* Ba$_{2}$Tb$_{2}$Cu$_{2}$Ti$_{2}$O$_{11}$ (#123): r²SCAN AFM transition temperature T$_{N}$ with 4f local moments omitted 226 K, MFA critical temperature neglecting the 4f magnetic moments 385 K, Weiss constant θ without 4f-electron moments -319 K, spin-wave bandwidth 444 meV, maximum magnon velocity v$_{max}$ 140 km s⁻¹
* MgHf$_{3}$Pd$_{12}$ (#123): r²SCAN ⟨V$_{Bader}$⟩(Mg) 5.6 Å^3, ⟨V$_{Bader}$⟩(Hf) 12.4 Å^3, ⟨V$_{Bader}$⟩(Pd) 17.3 Å^3
* LaYCo$_{2}$Sn$_{2}$C (#8): r²SCAN K$_{0}$ 95 GPa
* C$_{15}$H$_{10}$ClNO (#2): HSE06 calculated bandgap energy 4.01 eV
* Zr$_{4}$InN$_{2}$ (#63): r²SCAN (remark: metallic, and in good metals electrons carry most of the heat) ratio of bulk to shear moduli (K/G) 1.78, longitudinal sound velocity v$_{L}$ 6.27 km s⁻¹, shear wave velocity 3.55 km s⁻¹, mean sound velocity v$_{m}$ 3.95 km s⁻¹, θ$_{Debye}$ 461 K, theoretical minimum κ$_{L}$ 1.1 W/mK
* Mg$_{6}$PdCu (#139): r²SCAN calculated bandgap energy 0.00 eV
* CuC32N8Cl16 (C2/m): r2SCAN+rVV10 calculated bandgap energy 0.94 eV
* Sr$_{2}$CaPd$_{4}$Ge$_{3}$ (#115): r²SCAN nearest-neighbour Pd–Ge distance 2.48 Å, nearest-neighbour Ca–Pd distance 2.78 Å, nearest-neighbour Sr–Pd distance 3.35 Å
* Y$_{2}$RuGa$_{6}$ (#164): r²SCAN V$_{zz}$ at the Y nucleus 4.82 ×10²¹ V/m², asymmetry parameter η of the Y EFG tensor 0.00, V$_{zz}$ at the Ru nucleus -5.96 ×10²¹ V/m², asymmetry parameter η of the Ru EFG tensor 0.00, Ru quadrupolar coupling magnitude 66.2 MHz, max. NQR freq. (Ru) 19.9 MHz
* Pd8GaSb2 (C2/m): r²SCAN V$_{zz}$ at the Ga nucleus -4.54 ×10²¹ V/m², asymmetry parameter η of the Ga EFG tensor 0.97, Ga quadrupolar coupling magnitude 18.8 MHz, max. NQR freq. (Ga) 10.8 MHz, V$_{zz}$ at the Sb nucleus 5.35 ×10²¹ V/m², asymmetry parameter η of the Sb EFG tensor 0.30
* TlAsS$_{2}$O$_{8}$ (#148): r2SCAN + spin-orbit coupling spin-orbit-induced spin splitting in the valence band 0.00 meV, linear spin-splitting coefficient for holes 0.00 eV Å, conduction-band spin splitting 0.00 meV, spin-splitting coefficient α$_{CB}$ 0.00 eV Å
* MoNi2Pd6 (C2/m): r²SCAN V$_{zz}$ at the Mo nucleus -2.88 ×10²¹ V/m², asymmetry parameter η of the Mo EFG tensor 0.38, Mo quadrupolar coupling magnitude 1.53 MHz, max. NQR freq. (Mo) 0.447 MHz, V$_{zz}$ at the Ni nucleus -3.26 ×10²¹ V/m², asymmetry parameter η of the Ni EFG tensor 0.38
* Nb$_{2}$W$_{4}$Mo$_{3}$ (#164): r²SCAN elastic tensor component C$_{11}$ 424 GPa, elastic tensor component C$_{12}$ 185 GPa, elastic tensor component C$_{13}$ 201 GPa, elastic tensor component C$_{33}$ 408 GPa, elastic tensor component C$_{44}$ 137 GPa, elastic tensor component C$_{14}$ -24.0 GPa
* Rb$_{2}$AgHg (#11): r²SCAN plasma frequency 2.81 eV, rms electron group velocity at E$_{F}$ 5.51 ×10⁵ m/s, ρ$_{0}$ × λ 37.1 ×10⁻¹⁶ Ω m², ħω_p,min 1.93 eV, ω$_{p}$,max 3.92 eV, ρ × λ (best axis) 20.9 ×10⁻¹⁶ Ω m²
* Mg$_{3}$SnBr$_{8}$ (#166): r2SCAN+rVV10 electron effective mass for density of states calculations 1.5 m_e, effective density of states in the conduction band at 300 K 4.6e+19 cm^-3, energy separation to the next conduction band 0.29 eV, valence-band hole effective mass 1.3 m_e, DOS effective mass m*$_{DOS}$ (holes) 5.9 m_e, effective density of states in the valence band at 300 K 3.6e+20 cm^-3
* CaRh$_{2}$In$_{9}$ (#191): r²SCAN plasma frequency 3.57 eV, rms electron group velocity at E$_{F}$ 5.98 ×10⁵ m/s, ρ$_{0}$ × λ 26.0 ×10⁻¹⁶ Ω m², ħω_p,min 3.41 eV, ω$_{p}$,max 3.87 eV, ρ × λ (best axis) 23.2 ×10⁻¹⁶ Ω m²
* Hf$_{7}$Co$_{2}$As$_{2}$ (#44): r²SCAN V$_{zz}$ at the Co nucleus 5.05 ×10²¹ V/m², asymmetry parameter η of the Co EFG tensor 0.33, Co quadrupolar coupling magnitude 51.3 MHz, max. NQR freq. (Co) 10.9 MHz
* Mg2ZnIn8 (P4/mmm): r²SCAN hyperbolic spectral bandwidth Δ(ħω) 0.00 eV, average interband ε₂ between 800 and 2500 nm 78
* Zr$_{5}$Fe$_{4}$Ir (#123): r²SCAN magnetisation μ$_{0M}$ 0.22 T, spin polarisation P(E$_{F}$) -21 %
* Pu$_{2}$SbTe (#123): r2SCAN+rVV10 Sb local moment -0.17 Bohr magnetons, Te local moment -0.09 Bohr magnetons
* BiScS$_{2}$ (#156): r2SCAN+rVV10 Fermi-level density of states 0.14 per eV per atom
* BiAuO$_{2}$ (#166): r2SCAN shifted to the HSE06 gap + spin-orbit coupling real part of the refractive index at 589 nm with the electric field perpendicular to c 2.81, RI at 589 nm (along c) 2.54
* NaHoP4O12 (P21/c): r2SCAN shifted to the HSE06 gap long-wavelength index of refraction 1.60, high-frequency dielectric constant ε$_{∞}$ 2.56, real refractive index (589 nm) 1.61, optical birefringence (λ → ∞) 0.030, birefringence at 589 nm 0.031, reciprocal dispersive power 81
* Nb4Rh (R-3m): r²SCAN Fermi-level density of states 0.76 per eV per atom